Simulation summary

Within ωB97M-V//r²SCAN+rVV10, the reaction Hf* + 4 F* + 2 Hacac(g) → Hf vacancy + HfF2(acac)2(g) + 2 HF(g) at a top Hf atom (originally bonded to 6 F; already out on the surface, 6.3 Å from its lattice site) on fluorinated ($\bar{1}$11)-oriented slab of monoclinic HfO$_{2}$ with 18.3 × 10¹⁴ fluorine atoms per cm² (after surface restructuring, in a cell of 1.31 nm²) (remark: r2SCAN+rVV10 missed its lab check on which materials etch; the surface has many rebuilt forms, and lower ones may exist; the surface is metastable, as it has a lower form) is found to have an overall reaction energy per atom removed of 1.83 eV.